| Compound | Symmetry | Functional | DOS at the Fermi level [per eV per atom] |
|---|---|---|---|
| Al₄Pd₂La₃ | C2/m, No. 12 | r2SCAN | 0.40 |
| rhombohedral Fe₁₇Y₂N₃ | - | r2SCAN | 0.41 |
| Sn₂RuSc | I4/mmm, No. 139 | r2SCAN | 0.39 |
| Ca2MgRu2 | Immm | r2SCAN | 0.32 |
| Bi₂PdLa | P4/nmm, No. 129 | r²SCAN+rVV10 | 0.67 |
| ZnAu₂Ni | Fm3̄m, No. 225 | r2SCAN | 0.44 |
| Al₃MgLa₁₂ | P4/mmm, No. 123 | r2SCAN | 1.30 |
| MgNi2Ga | Fm-3m | r2SCAN | 0.56 |